{"formula": "CaTaO3", "sg": "Pm-3m", "xc": "GGA-PBE", "Poisson's ratio (Hill average)": 0.360, "longitudinal speed of sound in a polycrystal [km/s]": 6.240, "transverse speed of sound in a polycrystal [km/s]": 2.915, "elastic Debye temperature [K]": 415.2}